According to DFT-r2SCAN, a substitutional palladium impurity at the molybdenum site (Pd_Mo) in orthorhombic MoO₃ (25% Pd-doped) has a net spin moment of the cell of 2.056 μB and a largest spin moment on one atom of 0.866 μB. According to DFT-r2SCAN, P substituting for Te (next to 1 Cd and 3 Zn) in Cd2Zn2S3Te (P3m1) (1 in 6) (remark: doubtful) has a net spin moment of the cell of 0.470 μB and a largest spin moment on one atom of 0.077 μB. At the DFT-r2SCAN level, a substitutional titanium impurity at the copper site (Ti_Cu) in ilmenite-type CuVO₃ (R3̄) (1 of 8 replaced) shows a net spin moment of the cell of 3 μB and a largest spin moment on one atom of 0.786 μB. According to DFT-PBEsol, a substitutional lanthanum impurity at the calcium site (La_Ca) in ordered Sr₀.₅Ca₀.₅O₂ (C2) (1 of 9 replaced) has a net spin moment of the cell of 1 μB and a largest spin moment on one atom of 0.462 μB. At the AM05 level, Rh substituting for Zn in ZnMoO4 (P2/c) (1 in 4) (remark: doubtful: the moment doesn't fit the electron count, so bands are partly filled on this k-mesh) shows a net spin moment of the cell of 0.717 μB and a largest spin moment on one atom of 0.240 μB. At the DFT (LDA) level, a neutral vacant hafnium site (Vac_Hf) (site 2 of 3) in ordered HfSn₀.₅Ge₀.₅O₄ (Pmmm) (24-atom supercell) shows a net spin moment of the cell of 3.923 μB and a largest spin moment on one atom of 0.365 μB. According to SOGGA, a neutral vacant phosphorus site (Vac_P) (site 2 of 3) in Ga₇P₃As₂Sb₂ (Cm) (42-atom supercell) (remark: doubtful: the moment doesn't fit the electron count, so bands are partly filled on this k-mesh) has a net spin moment of the cell of 0.532 μB and a largest spin moment on one atom of 0.037 μB. At the SCAN+rVV10 level, a neutral Sb vacancy in Ba2LuSbO6 (Fm-3m) (40-atom cell) shows a net spin moment of the cell of 5 μB and a largest spin moment on one atom of 0.521 μB. At the r2SCAN+D3(BJ)-ATM level, a substitutional calcium impurity at the lanthanum site (Ca_La) in orthorhombic LaGaO₃ (Pnma) (1 of 8 replaced) shows a net spin moment of the cell of 1 μB and a largest spin moment on one atom of 0.050 μB. At the r2SCAN+rVV10 level, a substitutional germanium impurity at the phosphorus site (Ge_P) in BaFe₂P₂O₈ (R3̄) (1 of 8 replaced) shows a net spin moment of the cell of 33 μB. According to DFT-PBEsol, a neutral native thallium interstitial (Tlᵢ) in NaTl₂MnCl₆ (I4/m) (30-atom supercell) has a net spin moment of the cell of 13 μB and a largest spin moment on one atom of 4.163 μB. At the DFT-r2SCAN level, a substitutional tungsten impurity at the potassium site (W_K) in cubic KTaO₃ (1 of 8 replaced) (remark: doubtful: the moment doesn't fit the electron count, so bands are partly filled on this k-mesh) shows a net spin moment of the cell of 3.804 μB and a largest spin moment on one atom of 2.945 μB. At the DFT-r2SCAN level, a neutral vacant iron site (Vac_Fe) (12-fold site) in Fe₇GaN₂ (Fm3̄m) (40-atom supercell) (remark: doubtful) shows a net spin moment of the cell of 67.31 μB. According to DSH, a substitutional gold impurity at the copper site (Au_Cu) in kaliochalcite (KH₃Cu₂S₂O₁₀) (1 of 4 replaced) (remark: doubtful: a missing or small moment may come from starting with too little spin, or none) has a net spin moment of the cell of 2 μB. According to DFT-PBEsol, a neutral vacant oxygen site (Vac_O) (site 12 of 12) in PbBi₃Fe₃TiO₁₂ (P1) (40-atom supercell) (remark: not the ground state) has a net spin moment of the cell of 28 μB and a largest spin moment on one atom of 3.588 μB. At the r2SCAN+D3(BJ) level, a neutral vacant indium site (Vac_In) (site 6 of 8) in ordered InP₀.₆₂₅As₀.₃₇₅ (P3m1) (48-atom supercell) (remark: doubtful: the moment doesn't fit the electron count, so bands are partly filled on this k-mesh) shows a net spin moment of the cell of 2.034 μB and a largest spin moment on one atom of 0.327 μB. According to optB88-vdW, a substitutional antimony impurity at the germanium site (Sb_Ge) in clinopyroxene MnGeO₃ (1 of 8 replaced) (remark: not the ground state) has a net spin moment of the cell of 39 μB and a largest spin moment on one atom of 4.556 μB. At the rVV10 level, a neutral Al vacancy in NpAl3 (Pm-3m) (32-atom cell) (remark: doubtful) shows a net spin moment of the cell of 0.000 μB and a largest spin moment on one atom of 3.552 μB. At the DFT-PBEsol level, a neutral Fe vacancy (site 1 of 3) in Fe3PtAl4 (P4/mmm) (32-atom cell) (remark: doubtful) shows a net spin moment of the cell of 3.288 μB. According to DFT-PBEsol, a substitutional indium impurity at the titanium site (In_Ti) in ordered MgZr₀.₅Ti₀.₅O₃ (P4mm) (1 of 4 replaced) (remark: doubtful: the moment doesn't fit the electron count, so bands are partly filled on this k-mesh) has a net spin moment of the cell of 0.777 μB and a largest spin moment on one atom of 0.489 μB. According to DFT-PBEsol, Cu substituting for Cd (site 4 of 4) in Cd6SeTe5 (R3) (1 in 12) (remark: doubtful) has a net spin moment of the cell of 0.407 μB and a largest spin moment on one atom of 0.066 μB. According to TPSSh, a neutral Te vacancy in Pb2SeTe (P4/nmm) (32-atom cell) has a net spin moment of the cell of 0.000 μB and a largest spin moment on one atom of 0.000 μB. At the DFT-PBEsol level, a substitutional rhodium impurity at the strontium site (Rh_Sr) in cubic perovskite SrSiO₃ (1 of 8 replaced) shows a net spin moment of the cell of 3 μB and a largest spin moment on one atom of 2.277 μB. At the r2SCAN+D3(BJ)-ATM level, a substitutional yttrium impurity at the hafnium site (Y_Hf) in HfGeO₄ (I4₁/a) (1 of 4 replaced) shows a net spin moment of the cell of 1 μB and a largest spin moment on one atom of 0.121 μB.